Calculations on MnPd6Cu [No. 225] with DFT (r2SCAN) yield a Mn 3d electron count per atom (filled states) of 5.4, a centre of gravity of the occupied Mn 3d states with respect to the Fermi energy of -3.10 eV, a Pd 4d electron count per atom (filled states) of 9.4, a centre of gravity of the occupied Pd 4d states with respect to the Fermi energy of -2.67 eV, a Cu 3d electron count per atom (filled states) of 9.7 and a centre of gravity of the occupied Cu 3d states with respect to the Fermi energy of -2.17 eV.
Calculations on V3C2 [No. 63] with DFT (r2SCAN) yield a V 3d electron count per atom (filled states) of 3.9, a centre of gravity of the occupied V 3d states with respect to the Fermi energy of -2.80 eV, a C 2p electron count per atom (filled states) of 3.4 and a centre of gravity of the occupied C 2p states with respect to the Fermi energy of -4.56 eV.
Calculations on SrAuNpTe3 [Cmcm] with r²SCAN+rVV10 yield an Au 5d electron count per atom (filled states) of 9.8, an Au 5d-band center vs. VBM (occupied states) of -4.44 eV, a Np 6d electron count per atom (filled states) of 2.1, a Np 5f electron count per atom (filled states) of 4.3, a Np 5f-band center vs. VBM (occupied states) of -0.68 eV and a Te 5s electron count per atom (filled states) of 1.8.
With DFT (r2SCAN), we obtain for ZrAu5 [No. 12] a Zr 4d electron count per atom (filled states) of 3.1, a centre of gravity of the occupied Zr 4d states with respect to the Fermi energy of -3.11 eV, an Au 5d electron count per atom (filled states) of 9.7 and a centre of gravity of the occupied Au 5d states with respect to the Fermi energy of -4.65 eV.
Calculations on strontianite (strontium carbonate) with DFT (r2SCAN) yield a C 2p electron count per atom (filled states) of 1.4, a C 2p-band center vs. VBM (occupied states) of -5.85 eV, an O 2p electron count per atom (filled states) of 4.9 and an O 2p-band center vs. VBM (occupied states) of -2.95 eV.
With DFT (r2SCAN), we obtain for Na2LiCuO2 [No. 136] a Cu 3d electron count per atom (filled states) of 9.5, a Cu 3d-band center vs. VBM (occupied states) of -1.48 eV, an O 2p electron count per atom (filled states) of 5.3 and an O 2p-band center vs. VBM (occupied states) of -2.55 eV.
Calculations on Ca3Lu4O9 [R3] with DFT (r2SCAN) yield a Lu 5d electron count per atom (filled states) of 1.3, a Lu 5d-band center vs. VBM (occupied states) of -2.46 eV, a Lu 4f electron count per atom (filled states) of 14, a Lu 4f-band center vs. VBM (occupied states) of -1.57 eV, an O 2p electron count per atom (filled states) of 5.1 and an O 2p-band center vs. VBM (occupied states) of -1.87 eV.
Calculations on FePd2F8 [No. 12] with r²SCAN+U yield a Fe 3d electron count per atom (filled states) of 5.5, a centre of gravity of the occupied Fe 3d states with respect to the Fermi energy of -7.41 eV, a Pd 4d electron count per atom (filled states) of 8.1, a centre of gravity of the occupied Pd 4d states with respect to the Fermi energy of -2.65 eV, a F 2p electron count per atom (filled states) of 5.6 and a centre of gravity of the occupied F 2p states with respect to the Fermi energy of -4.76 eV.
With DFT (r2SCAN), we obtain for ErGa3 [No. 221] an Er 5d electron count per atom (filled states) of 2.5, a centre of gravity of the occupied Er 5d states with respect to the Fermi energy of -2.81 eV, a Ga 4s electron count per atom (filled states) of 1.1, a centre of gravity of the occupied Ga 4s states with respect to the Fermi energy of -6.15 eV, a Ga 4p electron count per atom (filled states) of 1.9 and a centre of gravity of the occupied Ga 4p states with respect to the Fermi energy of -3.38 eV.
Calculations on Cu4Au2Zn [No. 139] with DFT (r2SCAN) yield a Cu 3d electron count per atom (filled states) of 9.8, a centre of gravity of the occupied Cu 3d states with respect to the Fermi energy of -2.78 eV, an Au 5d electron count per atom (filled states) of 9.7, a centre of gravity of the occupied Au 5d states with respect to the Fermi energy of -5.08 eV, a Zn 3d electron count per atom (filled states) of 10 and a centre of gravity of the occupied Zn 3d states with respect to the Fermi energy of -7.78 eV.
With DFT (r2SCAN), we obtain for AcMgOsO6 [P312] an Ac 6d electron count per atom (filled states) of 1.0, an Ac 6d-band center vs. VBM (occupied states) of -4.30 eV, an Ac 5f electron count per atom (filled states) of 0.4, an Ac 5f-band center vs. VBM (occupied states) of -3.67 eV, an Os 5d electron count per atom (filled states) of 4.8 and an Os 5d-band center vs. VBM (occupied states) of -6.51 eV.
With DFT (r2SCAN), we obtain for BaCuSi3 [I4mm] a Ba 5p electron count per atom (filled states) of 5.9, a centre of gravity of the occupied Ba 5p states with respect to the Fermi energy of -13.44 eV, a Cu 3d electron count per atom (filled states) of 9.7, a centre of gravity of the occupied Cu 3d states with respect to the Fermi energy of -3.74 eV, a Si 3p electron count per atom (filled states) of 3.1 and a centre of gravity of the occupied Si 3p states with respect to the Fermi energy of -3.60 eV.
With DFT (r2SCAN), we obtain for Y6Ni2Au [No. 71] an Y 4d electron count per atom (filled states) of 2.1, a centre of gravity of the occupied Y 4d states with respect to the Fermi energy of -1.48 eV, a Ni 3d electron count per atom (filled states) of 8.9, a centre of gravity of the occupied Ni 3d states with respect to the Fermi energy of -2.04 eV, an Au 5d electron count per atom (filled states) of 9.5 and a centre of gravity of the occupied Au 5d states with respect to the Fermi energy of -4.87 eV.
Calculations on Nb4Co2C [No. 227] with DFT (r2SCAN) yield a Nb 4d electron count per atom (filled states) of 4.2, a centre of gravity of the occupied Nb 4d states with respect to the Fermi energy of -2.46 eV, a Co 3d electron count per atom (filled states) of 7.7, a centre of gravity of the occupied Co 3d states with respect to the Fermi energy of -2.33 eV, a C 2p electron count per atom (filled states) of 3.2 and a centre of gravity of the occupied C 2p states with respect to the Fermi energy of -4.08 eV.
Calculations on GeAs4Te7 [No. 164] with r²SCAN+rVV10 yield a Ge 4s electron count per atom (filled states) of 1.8, a Ge 4s-band center vs. VBM (occupied states) of -7.47 eV, a Ge 4p electron count per atom (filled states) of 2.2, a Ge 4p-band center vs. VBM (occupied states) of -4.10 eV, an As 4s electron count per atom (filled states) of 1.9 and an As 4s-band center vs. VBM (occupied states) of -10.89 eV.
Calculations on Sc2MoRu3 [No. 65] with DFT (r2SCAN) yield a Sc 3d electron count per atom (filled states) of 1.8, a centre of gravity of the occupied Sc 3d states with respect to the Fermi energy of -2.45 eV, a Mo 4d electron count per atom (filled states) of 5.0, a centre of gravity of the occupied Mo 4d states with respect to the Fermi energy of -3.41 eV, a Ru 4d electron count per atom (filled states) of 7.4 and a centre of gravity of the occupied Ru 4d states with respect to the Fermi energy of -2.71 eV.
With DFT (r2SCAN), we obtain for BaSr3Pb2 [No. 26] a Ba 5p electron count per atom (filled states) of 6.0, a Ba 5p-band center vs. VBM (occupied states) of -14.11 eV, a Pb 6s electron count per atom (filled states) of 1.8, a Pb 6s-band center vs. VBM (occupied states) of -7.78 eV, a Pb 6p electron count per atom (filled states) of 4.4 and a Pb 6p-band center vs. VBM (occupied states) of -0.89 eV.
Calculations on Sc4Hf2Sn3C3 [No. 15] with DFT (r2SCAN) yield a Sc 3d electron count per atom (filled states) of 1.8, a centre of gravity of the occupied Sc 3d states with respect to the Fermi energy of -2.24 eV, a Hf 5d electron count per atom (filled states) of 2.9, a Sn 5s electron count per atom (filled states) of 1.5, a centre of gravity of the occupied Sn 5s states with respect to the Fermi energy of -7.25 eV and a Sn 5p electron count per atom (filled states) of 2.9.
Calculations on CsCdScF6 [Imma] with DFT (r2SCAN) yield a F 2p electron count per atom (filled states) of 5.7 and a F 2p-band center vs. VBM (occupied states) of -2.11 eV.
Calculations on FeCm4OS6 [No. 186] with DFT (r2SCAN) yield an O 2p electron count per atom (filled states) of 4.8, an O 2p-band center vs. VBM (occupied states) of -4.39 eV, a S 3p electron count per atom (filled states) of 4.7 and a S 3p-band center vs. VBM (occupied states) of -2.86 eV.
Calculations on La6Sn3O2 [I4/mmm] with DFT (r2SCAN) yield a La 5d electron count per atom (filled states) of 1.8, a centre of gravity of the occupied La 5d states with respect to the Fermi energy of -2.29 eV, a La 4f electron count per atom (filled states) of 0.2, a centre of gravity of the occupied La 4f states with respect to the Fermi energy of -2.16 eV, a Sn 5s electron count per atom (filled states) of 1.4 and a centre of gravity of the occupied Sn 5s states with respect to the Fermi energy of -6.93 eV.
Calculations on AcSiBO5 [No. 152] with DFT (r2SCAN) yield a B 2p electron count per atom (filled states) of 1.0, a B 2p-band center vs. VBM (occupied states) of -5.98 eV, an O 2p electron count per atom (filled states) of 4.9 and an O 2p-band center vs. VBM (occupied states) of -2.81 eV.
Calculations on chalcopyrite copper iron disulfide with DFT (r2SCAN) yield a Cu 3d electron count per atom (filled states) of 9.7, a Cu 3d-band center vs. VBM (occupied states) of -2.03 eV, a Fe 3d electron count per atom (filled states) of 6.2, a Fe 3d-band center vs. VBM (occupied states) of -3.93 eV, a S 3p electron count per atom (filled states) of 4.9 and a S 3p-band center vs. VBM (occupied states) of -3.83 eV.
With DFT (r2SCAN), we obtain for LaPtGa2Al [No. 44] a La 5d electron count per atom (filled states) of 2.1, a centre of gravity of the occupied La 5d states with respect to the Fermi energy of -2.36 eV, a La 4f electron count per atom (filled states) of 0.2, a centre of gravity of the occupied La 4f states with respect to the Fermi energy of -1.65 eV, a Pt 5d electron count per atom (filled states) of 9.0 and a centre of gravity of the occupied Pt 5d states with respect to the Fermi energy of -3.74 eV.
With r²SCAN+rVV10, we obtain for IrPdSb6 [No. 12] an Ir 5d electron count per atom (filled states) of 8.1, a centre of gravity of the occupied Ir 5d states with respect to the Fermi energy of -3.66 eV, a Pd 4d electron count per atom (filled states) of 9.2, a centre of gravity of the occupied Pd 4d states with respect to the Fermi energy of -4.42 eV, a Sb 5s electron count per atom (filled states) of 1.7 and a centre of gravity of the occupied Sb 5s states with respect to the Fermi energy of -9.96 eV.
Calculations on PdAg7 [No. 225] with DFT (r2SCAN) yield a Pd 4d electron count per atom (filled states) of 9.6, a centre of gravity of the occupied Pd 4d states with respect to the Fermi energy of -2.18 eV, an Ag 4d electron count per atom (filled states) of 9.9 and a centre of gravity of the occupied Ag 4d states with respect to the Fermi energy of -4.66 eV.
With r²SCAN+rVV10, we obtain for La2YMgTe5 [No. 36] a La 5d electron count per atom (filled states) of 1.9, a La 4f electron count per atom (filled states) of 0.2, a centre of gravity of the occupied La 4f states with respect to the Fermi energy of -2.46 eV, an Y 4d electron count per atom (filled states) of 2.0, a Te 5s electron count per atom (filled states) of 1.7 and a centre of gravity of the occupied Te 5s states with respect to the Fermi energy of -12.29 eV.
Calculations on Au4In3Sb3 [No. 156] with DFT (r2SCAN) yield an Au 5d electron count per atom (filled states) of 9.6, a centre of gravity of the occupied Au 5d states with respect to the Fermi energy of -5.22 eV, an In 5s electron count per atom (filled states) of 1.3, a centre of gravity of the occupied In 5s states with respect to the Fermi energy of -5.54 eV, an In 5p electron count per atom (filled states) of 1.9 and a centre of gravity of the occupied In 5p states with respect to the Fermi energy of -4.01 eV.
Calculations on BaCu2SnS4 (barium copper tin sulfide) [No. 5] with DFT (r2SCAN) yield a Ba 5p electron count per atom (filled states) of 6.0, a Ba 5p-band center vs. VBM (occupied states) of -12.98 eV, a Cu 3d electron count per atom (filled states) of 9.7, a Cu 3d-band center vs. VBM (occupied states) of -1.70 eV, a Sn 5s electron count per atom (filled states) of 1.2 and a Sn 5s-band center vs. VBM (occupied states) of -8.90 eV.
Calculations on KCo5S8 [No. 12] with DFT (r2SCAN) yield a K 3p electron count per atom (filled states) of 6.0, a K 3p-band center vs. VBM (occupied states) of -14.32 eV, a Co 3d electron count per atom (filled states) of 7.7, a Co 3d-band center vs. VBM (occupied states) of -1.93 eV, a S 3p electron count per atom (filled states) of 4.6 and a S 3p-band center vs. VBM (occupied states) of -3.88 eV.
Calculations on CsAgO2 [No. 63] with DFT (r2SCAN) yield a Cs 5p electron count per atom (filled states) of 5.9, a Cs 5p-band center vs. VBM (occupied states) of -7.28 eV, an Ag 4d electron count per atom (filled states) of 9.0, an Ag 4d-band center vs. VBM (occupied states) of -4.21 eV, an O 2p electron count per atom (filled states) of 5.0 and an O 2p-band center vs. VBM (occupied states) of -2.05 eV.
Calculations on Ca3PdAu3 [No. 12] with DFT (r2SCAN) yield a Pd 4d electron count per atom (filled states) of 9.6, a centre of gravity of the occupied Pd 4d states with respect to the Fermi energy of -2.58 eV, an Au 5d electron count per atom (filled states) of 9.8 and a centre of gravity of the occupied Au 5d states with respect to the Fermi energy of -4.72 eV.